Computed values

Q: What does HSE06 on r2SCAN+rVV10 geometries give for rutile-type TiO2 with 2 substitutional Ga on the Ti sublattice and 1 vacancy on the O sublattice per 8-formula-unit cell ((110) film strained to lattice-match IrO2, minimum-energy configuration among those sampled, P1 space group) (remark: not checked against measurements; for one orientation of the dopants)?
A: The computed VBM–CBM gap is 3.6 eV.

Task: estimate the ωB97X-D3(BJ) result for the transition state of the gas-phase reaction CoCp2 + Si(OH)(NH2)3 → Co(OSi(NH2)3)Cp + CpH (doublet path; second reactant: a molecular model of a silanol on nitride; surface modeled: silicon nitride) (remark: another of the model's groups binds in the highest saddle, which may lie too low).
Answer: abs(ν_imag) 1219 1/cm, Hirshfeld charge of the first reactant fragment 0.09 e and integrated spin density on the atoms of reactant 1 0.98